Rb₂Tl₂HgBr₆ [C2/m] / r2SCAN meta-GGA / electronic band gap at the r2SCAN level without SOC: 2.22 eV
ordered RbI₀.₅Cl₀.₅ [R-3m] / HSE06 hybrid DFT / calculated band gap Eg: 4.88 eV